First-principles data

According to r2SCAN, fcc Rh Σ9 (221)[1-10] symmetrical tilt grain boundary with Cu impurity (most energetically favourable site, 1 impurity atom per 0.87 nm²) has a shortest Cu-Rh distance from the solute of 2.61 Å, a Bader charge of the Cu solute of 0.24 e and a Voronoi volume of the Cu solute of 13.4 Å³.